Simulation summary

crystal & space group & system & method & remark & result & measured \\
\hline
vanadium lead silicide V10Pb3Si3 & P-62m & - & DFT-PBE & doubtful: it includes the strain energy of another functional's geometry & ΔHf 0.14 eV/atom & - \\
Hg4SeSTe2 & P4/mmm & on the lattice of Pb4SeSTe2 & r2SCAN+rVV10 & - & average DOS within approximately ±0.2 eV of the Fermi level 0.662 states/eV per atom & - \\
ordered Zr0.5Ti0.5O2 & Pmn21 & shear strain of +4.5% between the [100] and [010] directions & rigid-ion Morse (force field) & - & ΔE vs. the undeformed cell 2.834 meV/atom; stress in shear 1.048 GPa & - \\
MgCrPBr & Pmm2 & shear strain of +3% between the [010] and [001] directions & DFT (LDA) & - & average DOS within approximately ±0.2 eV of the Fermi level 0.373 states/eV per atom; avg. Fermi velocity vF 3.044 10⁵ m/s; DOS spin polarization near EF 99.73 %; highest spin moment of any atom 3.593 μ_B; ΔE vs. the undeformed cell 0.912 meV/atom; stress in shear 0.416 GPa & - \\
yttrium lutetium oxide Y3LuO6 & R3 & ε_biax = +3.6% in the (0001) plane, all other strains zero & DFT-PBE & - & average in-plane stress (tensile positive) 11.83 GPa & - \\
Li-Pt compound LiPt2 & Fd-3m & - & PET-OMAD-S (machine-learned potential) & - & polycrystalline longitudinal sound velocity 4.457 km s⁻¹; S-wave velocity of the polycrystalline material 2.468 km s⁻¹; Debye temperature ΘD from the average sound velocity 321.5 K & - \\
Ag-Al compound AgAl & P-6m2 & - & DFT-PBE & - & average DOS within approximately ±0.2 eV of the Fermi level 0.239 states/eV per atom; avg. Fermi velocity vF 10.02 10⁵ m/s & - \\
cubic indium monoarsenide & F-43m & ε_biax = +2.4% in the (111) plane, all other strains zero & CHGNet 0.3.0 (machine-learned potential) & - & ΔE vs. the undeformed cell 7.420 meV/atom; average in-plane stress (tensile positive) 1.638 GPa & - \\
half-Heusler CePdBi & - & - & DFT-PBEsol & - & net magnetic moment μ 0.33 μB per atom & - \\
rock-salt TiC & Fm-3m & - & PW91 & - & ΔHf -0.91 eV/atom & formation enthalpy = -184.1 kJ/mol (298.15 K, oxygen bomb calorimetry) \\
Si5C3 & P-43m & - & DFT-PBE & without LO-TO splitting & highest Γ-point phonon frequency 661 cm⁻¹ & - \\
Cd-Pb compound Cd7Pb & P4/mmm & - & DFT-PBEsol & - & bulk modulus K 55 GPa & - \\
hafnium vanadium nitride HfVN2 & Pmmn & Pmm2-ordered, unlike-pair fraction 50% & DFT-PBE & - & ρ_calc 10.47 g/cc; nearest-neighbor distance averaged over all atoms 2.146 Å & - \\
SnSiGe2 & R3m & -2% biaxial strain in the (0001) plane & GFN1-xTB (tight binding) & - & atomic volume 24.9 Å3/atom & - \\
Pt2Si & P-62m & - & DFT-PBEsol & - & average DOS within approximately ±0.2 eV of the Fermi level 0.203 states/eV per atom & - \\
yttrium scandium indium nitride YSc2In2N5 & R-3m & (0001) in-plane biaxial strain of +1.6% & PET-OMAD-S (machine-learned potential) & - & ΔE vs. the undeformed cell 7.484 meV/atom; average in-plane stress (tensile positive) 5.931 GPa & - \\
proustite silver orthothioarsenite & - & +3% uniaxial deformation along [0001], cell otherwise fixed & HSE06@PBE & - & calculated VBM–CBM gap 1.75 eV & unstrained Ag3AsS3 (R3c): band gap = 2.0 eV (approximate) \\
yttrium aluminum selenide YAlSe3 & R-3c & - & DFT-PBE & doubtful: it includes the strain energy of another functional's geometry & ΔHf -1.16 eV/atom & - \\
hafnium zirconium vanadium silicide Hf2ZrVSi4 & Pmm2 & - & DFT-PBEsol & - & atomic volume 16.3 Å3/atom & - \\
tantalum chromium phosphide TaCrP8 & C2 & - & DFT-PBEsol & - & average DOS within approximately ±0.2 eV of the Fermi level 0.254 states/eV per atom & - \\
Co3Ti2Si4 & P-3m1 & - & MACE-MPA-0 (machine-learned potential) & - & ΔHf -0.41 eV/atom & - \\
zinc-blende gallium mononitride & - & 1.5 GPa & DFT-PBE & - & unit-cell parameter a 4.536 Å; ρ_calc 5.959 g/cc; nearest-neighbor distance averaged over all atoms 1.964 Å; min. Ga–1NN distance 1.964 Å; longest Ga bond length in the first coordination shell 1.964 Å; volumetric strain -0.865 % & GaN (3C, F-43m) at ambient pressure: a = 4.52 Å (298 K); GaN (zincblende, F-43m) at ambient pressure: density = 6.08 g/cm³ \\
beryllium mercury zinc telluride BeHgZn2Te4 & C2 & (001) in-plane biaxial strain of +1.6% & PBE+D3(BJ) & doubtful: the cell isn't fully relaxed & electron band mass 0.09 m₀ & - \\
tantalum niobium titanium nitride TaNbTiN3 & P-62m & - & DFT-PBE & doubtful: it includes the strain energy of another functional's geometry & ΔHf -1.37 eV/atom & - \\